Calculated properties

compound	space group	case	expt.	method	remark	result
lacunar spinel V₄GaS₈	F4̄3m	+1.2% uniaxial strain along [001]	unstrained V4GaS8 (F-43m): saturation moment per atom 0.062 μB	LDA	-	magnetization M 0.37 Bohr magnetons per atom
SrPbTi2O6	P4/mmm	at 9 GPa	-	PBE	doubtful	hole eff. mass (directional harmonic avg.) 1.399 mₑ
YGe₃	Cmcm	-1% biaxial strain in the (001) plane	-	r2SCAN	-	computed band-gap energy 0.00 eV
TiSn₃S₈	R3̄m	+1% uniaxial strain along [11-20]	-	PET-MAD-S 1.6 (machine-learned potential)	-	volume 23.0 A^3/atom
YScSi2O7	C2	-	-	GW (G0W0@PBE)	-	computed band-gap energy 7.57 eV
VCr2O6	P42/mnm	-	-	PBE+U	-	maximum local spin moment 2.710 μB
Pt₂Ni₃Cu₅	C2/m	+3% uniaxial strain along [100]	-	EAM (force field)	-	volume 11.7 A^3/atom
LaFeO₃	R3̄c	-	LaFeO3 (orthorhombic perovskite, Pnma): saturation moment per atom 0.0088 μB (single crystal, in a saturating field, weak ferromagnetic moment of canted antiferromagnet)	PBEsol	doubtful	magnetization M 0.59 Bohr magnetons per atom
Na₄Tl₂Fe₃O₆	C2/c	-	-	PBE+U	-	lattice parameter a 12.58 angstrom; unit-cell parameter b 13.49 angstrom; c-axis length 6.450 angstrom; lattice parameter β (conventional cell) 119.1 deg
Li₂SrHfGe₂	P6̄2m	-	-	r2SCAN	doubtful: it includes the strain energy of another functional's geometry	formation energy -0.52 eV/atom
CdZn3O4	I-42m	-	-	PBE+D4	doubtful: the gap is so narrow that the bands may be inverted	hole eff. mass (directional harmonic avg.) 0.206 mₑ
Pb2P2O7	P21/c	+4.5% biaxial strain in the (001) plane	-	PBE	-	hole eff. mass (directional harmonic avg.) 1.597 mₑ; elastic strain energy 8.894 meV atom⁻¹; average in-plane normal stress (+ tensile, − compressive) 1.577 GPa
Au₂TiMoO₆	P4/mmm	-	-	AM05	doubtful	DOS near E_F (about ±0.2 eV) 0.225 states/eV per atom
Bi	P4/nmm	at 4.5 GPa	-	PBE	-	volume strain ε_V -10.12 %
AlInGa₂Zn₂O₈	Pm	-	-	HSE06@PBE	-	computed band-gap energy 3.39 eV
InSb	C2/m	-	InSb (zincblende, F-43m): density 5780 kg/m³ (298 K)	PBEsol	-	lattice parameter a 4.991 angstrom; unit-cell parameter b 3.945 angstrom; c-axis length 5.363 angstrom; volumetric mass density 7.472 g/cm3; average nearest-neighbor distance 3.181 angstrom; lattice parameter β (conventional cell) 95.17 deg
In₂S₂Se	P3̄m1	-	-	LDA	-	lowest q = 0 optical phonon frequency ν_opt (minus sign if imaginary) -118.5 1/cm
Mg₄Ni₃	C2/m	-4.5% biaxial strain in the (001) plane, other dimensions held	-	PBEsol	-	DOS near E_F (about ±0.2 eV) 0.572 states/eV per atom; elastic strain energy 35.10 meV atom⁻¹; average in-plane normal stress (+ tensile, − compressive) -8.579 GPa
Rb₃K₃MnO₄	P6₃mc	-	-	PBE+U	-	lattice parameter a 8.841 angstrom; c-axis length 6.988 angstrom
VSnS₂Se₂	P3m1	-	-	PBE+D3(BJ)	-	DOS near E_F (about ±0.2 eV) 0.390 states/eV per atom; spin polarization near E_F 74.65 %; maximum local spin moment 1.200 μB
NbNiSi2	I-4m2	on the lattice of NbNiAl2	-	PBE	-	magnetization M 0.00 Bohr magnetons per atom
HMnO₂	Cmcm	-	-	LDA+U	-	computed band-gap energy 0.00 eV
cubic Mg₂Sn	-	-	-	AM05	-	lowest q = 0 optical phonon frequency ν_opt (minus sign if imaginary) 192.5 1/cm
InAlSb2	Cm	+1.5% biaxial strain in the (010) plane	-	PBEsol	-	lattice parameter a 16.88 angstrom; unit-cell parameter b 4.429 angstrom; c-axis length 10.83 angstrom; volumetric mass density 4.929 g/cm3; average nearest-neighbor distance 2.724 angstrom; smallest first-neighbour distance of aluminum 2.670 angstrom
MgNiTi4O8	F-43m	-	-	PBEsol	-	volumetric mass density 4.531 g/cm3; average nearest-neighbor distance 1.969 angstrom; lattice parameter a 8.387 angstrom; mean distance between the titanium site and the 6 closest atoms 2.019 angstrom
Sr₂ZrPbO₆	P4/mmm	-	-	PBEsol	-	formation energy -2.53 eV/atom
B₂NP	R3m	+0.8% uniaxial strain along [0001]	-	GFN1-xTB (tight binding)	without LO-TO splitting	highest-frequency Γ mode without LO–TO splitting 938 1/cm
Mn₆PtGe₂O₉	Fm3̄m	-	-	PBE+U	-	formation energy -1.75 eV/atom
Hf2Ta5C7	I4/mmm	+1% uniaxial strain along [110]	-	PBE	-	DOS near E_F (about ±0.4 eV) 0.292 states/eV per atom; elastic strain energy 2.140 meV atom⁻¹; uniaxial stress (tension positive) 5.936 GPa
TiWCN	Cm	-	-	PET-MAD-S 1.6 (machine-learned potential)	-	volume 10.1 A^3/atom
Zn₄SSe₃	Pm	-	-	r2SCAN	-	volume 21.9 A^3/atom
NaScVO4	Pmc21	-	-	PBE+U	-	volume 11.2 A^3/atom